DFT results

r2SCAN+U gives O3W in P31m, #157 a mass density of 6.36 g cm⁻³ and an energy above the convex hull of competing phases of 13 meV per atom. When O3W (P21/c) is measured, the density is 7.16 g/cm³ (crystalline, approximate).

r2SCAN+rVV10 predicts that anti-Th3P4-type La4Sb3 has a mass density of 6.75 g cm⁻³, an energy above the convex hull of competing phases of -2 meV per atom, a cohesive energy of the solid of 4.95 eV/atom and a Fermi-level density of states of 1.14 per eV per atom.

r2SCAN gives BiF4Rb in P4/mmm, #123 a mass density of 5.86 g cm⁻³, an energy above the convex hull of competing phases of 30 meV per atom and a cohesive energy of the solid of 3.84 eV/atom. Experiment gives BiF4Rb (Fm-3m) a density of 6.3 g/cm³.

r2SCAN+rVV10 predicts that K3P4F3 in P2/m has a mass density of 2.79 g cm⁻³ and a cohesive energy of the solid of 3.67 eV/atom.

r2SCAN+rVV10 predicts that K2CrO4 in Pnma has a mass density of 2.88 g cm⁻³, an energy above the convex hull of competing phases of -169 meV per atom and a cohesive energy of the solid of 4.61 eV/atom. In experiments on it, the density is 2.732 g/cm³ (orthorhombic, 291 K).

PBE predicts that P4Sr3W in I-43m, #217 has a mass density of 4.52 g cm⁻³, an energy above the convex hull of competing phases of 170 meV per atom and a cohesive energy of the solid of 4.13 eV/atom.

r2SCAN+rVV10 gives Rb2SnO2 in P212121 a mass density of 4.53 g cm⁻³, an energy above the convex hull of competing phases of -13 meV per atom and a cohesive energy of the solid of 3.73 eV/atom.

r2SCAN predicts that BaMg2Pb2 in P4/nmm, #129 has a mass density of 6.52 g cm⁻³, an energy above the convex hull of competing phases of -36 meV per atom, a cohesive energy of the solid of 2.73 eV/atom and a Fermi-level density of states of 0.24 per eV per atom. When it is measured, the density is 6.5 g/cm³ (CaBe2Ge2 type, measured density).

r2SCAN predicts that As2BaCu6 in P4/mmm, #123 has a mass density of 7.29 g cm⁻³, an energy above the convex hull of competing phases of 14 meV per atom, a cohesive energy of the solid of 3.79 eV/atom and a Fermi-level density of states of 0.33 per eV per atom.

r2SCAN+rVV10 predicts that ordered In1.5Al0.5Se3 in Pm, #6 has a mass density of 5.30 g cm⁻³, an energy above the convex hull of competing phases of 13 meV per atom and a cohesive energy of the solid of 3.54 eV/atom.

r2SCAN+rVV10 gives alpha-MoO3 in Pnma a mass density of 4.83 g cm⁻³ and a cohesive energy of the solid of 5.71 eV/atom. Measurements on it find a density of 4.692 g/cm³ (orthorhombic) and a cohesive energy of 2136 kJ/mol (orthorhombic, atomization energy at 0 K).

r2SCAN+D3 gives H2ILu3O3 in R3m, #160 a mass density of 8.93 g cm⁻³ and an energy above the convex hull of competing phases of 104 meV per atom.

r2SCAN predicts that As4CaLa2Th in P4/mmm, #123 has a mass density of 6.19 g cm⁻³, an energy above the convex hull of competing phases of 46 meV per atom, a cohesive energy of the solid of 5.10 eV/atom and a Fermi-level density of states of 0.08 per eV per atom.

rev-vdW-DF2 predicts that As2ITe in R-3m, #166 has a mass density of 5.80 g cm⁻³, an energy above the convex hull of competing phases of 35 meV per atom and a Fermi-level density of states of 0.07 per eV per atom.

r2SCAN+rVV10 gives K2NiH5 in P4/mmm a mass density of 2.10 g cm⁻³, an energy above the convex hull of competing phases of 22 meV per atom, a cohesive energy of the solid of 2.56 eV/atom and a Fermi-level density of states of 0.10 per eV per atom.

r2SCAN gives LaPt in Cmcm, #63 a mass density of 10.96 g cm⁻³, an energy above the convex hull of competing phases of -78 meV per atom, a cohesive energy of the solid of 6.08 eV/atom and a Fermi-level density of states of 0.74 per eV per atom.

r2SCAN predicts that NbS6Zr in Pm, #6 has a mass density of 3.78 g cm⁻³, an energy above the convex hull of competing phases of 44 meV per atom, a cohesive energy of the solid of 4.87 eV/atom and a Fermi-level density of states of 0.25 per eV per atom.

r2SCAN+rVV10 gives Cl6K2Pu in C2/m, #12 a mass density of 3.38 g cm⁻³, an energy above the convex hull of competing phases of 9 meV per atom and a cohesive energy of the solid of 3.75 eV/atom.

r2SCAN+rVV10 predicts that ScSb2S4I in C2/m (no spin) has a mass density of 4.36 g cm⁻³ and a cohesive energy of the solid of 3.85 eV/atom.

r2SCAN gives MgSc2 in P6/mmm, #191 a mass density of 2.71 g cm⁻³, a cohesive energy of the solid of 3.14 eV/atom and a Fermi-level density of states of 1.184 per eV per atom.

r2SCAN+rVV10 gives AlLuO3 perovskite a mass density of 8.43 g cm⁻³, an energy above the convex hull of competing phases of -8 meV per atom and a cohesive energy of the solid of 7.06 eV/atom. In the lab, it shows a density of 8.34 g/cm³ (perovskite, single crystal).

r2SCAN+rVV10 gives ClNa3 in P4/mmm, #123 a mass density of 1.50 g cm⁻³, an energy above the convex hull of competing phases of 142 meV per atom, a cohesive energy of the solid of 2.11 eV/atom and a Fermi-level density of states of 0.28 per eV per atom.

r2SCAN gives ZrSn2 in Fddd a mass density of 7.98 g cm⁻³, an energy above the convex hull of competing phases of -45 meV per atom, a cohesive energy of the solid of 4.51 eV/atom and a Fermi-level density of states of 0.34 per eV per atom.

r2SCAN+rVV10 gives C3N4 in Cmcm, #63 a mass density of 2.28 g cm⁻³, an energy above the convex hull of competing phases of 285 meV per atom and a cohesive energy of the solid of 5.79 eV/atom. Experimentally, C3N4 (cubic (c-C3N4), primitive) has a density of 2.62 g/cm³ (X-ray density, recovered to ambient, X-ray diffraction).

r2SCAN predicts that HfTc3B in Pm-3m has a mass density of 11.09 g cm⁻³, a cohesive energy of the solid of 6.46 eV/atom and a Fermi-level density of states of 0.698 per eV per atom.

PBEsol gives Al3Ga2Pt3Si in Imm2, #44 a mass density of 9.15 g cm⁻³ and a Fermi-level density of states of 0.36 per eV per atom.

r2SCAN predicts that LuAu2 in I4/mmm has a mass density of 15.91 g cm⁻³, an energy above the convex hull of competing phases of -104 meV per atom, a cohesive energy of the solid of 4.64 eV/atom and a Fermi-level density of states of 0.31 per eV per atom.

r2SCAN+rVV10 gives Bi2PbS4 in R-3m, #166 a mass density of 6.84 g cm⁻³, an energy above the convex hull of competing phases of 27 meV per atom and a cohesive energy of the solid of 3.42 eV/atom. As measured, Bi2PbS4 (galenobismutite, orthorhombic, Pnma) has a density of 7.19 g/cm³ (calculated from X-ray cell).

r2SCAN+rVV10 gives PdH in Fm-3m a mass density of 10.46 g cm⁻³, an energy above the convex hull of competing phases of 38 meV per atom, a cohesive energy of the solid of 3.47 eV/atom and a Fermi-level density of states of 0.22 per eV per atom. In the lab, PdH (Fm-3m) shows a cohesive energy of 3.29 eV per atom.

r2SCAN+U predicts that CrLi3O4 in P2/c, #13 has a mass density of 3.45 g cm⁻³ and an energy above the convex hull of competing phases of 70 meV per atom.

r2SCAN+rVV10 gives Ru2Ta5V in I4/mmm, #139 a mass density of 15.02 g cm⁻³, a cohesive energy of the solid of 7.80 eV/atom and a Fermi-level density of states of 0.45 per eV per atom.

r2SCAN predicts that HNa2Sb in Cmcm, #63 has a mass density of 2.69 g cm⁻³ and an energy above the convex hull of competing phases of 43 meV per atom.